Calculated properties

We ran r²SCAN on the (112̄6) facet of Fe₉ZrHf₂ in R3̄m and found that its γ_surf is 2.48 J/m2.